DD-r2SCAN run on CuAu-type InGaAs₂, Hf-for-Ga substitution, ordered alloy, ground-state structure in each charge state (remark: not checked against measurements) finished: relaxation volume in charge state +1 with the Fermi level at the valence band maximum = 13.1 Å^3, charge-state +1 relaxation volume, Fermi level pinned to the conduction band edge = 29.1 Å^3, change in formation energy per unit tensile biaxial strain in the (001) plane for charge state +1 with the Fermi level at the valence band maximum = -109 meV/%, sensitivity of the formation energy to tensile strain along [100] of the tetragonal unit cell with transverse directions stress-free, charge state +1, E_F = VBM = -54 meV/%
DFT-PBEsol run on polar orthorhombic (Pca21) Hf0.5Zr0.5O2 with La on 3.12% of the cation sites and H on 1.56% of the anion sites, stress-free, one quasi-random Zr16Hf15LaO63H cell, uniform polarization reversal through the tetragonal structure (remark: the same calculation in r2SCAN+rVV10 missed its lab check; real films switch at far lower fields) finished: forward intrinsic coercive field (maximum-slope estimate from the switching path) = 13.1 MV/cm, E_c (intrinsic, max. path slope, backward) = 12.2 MV/cm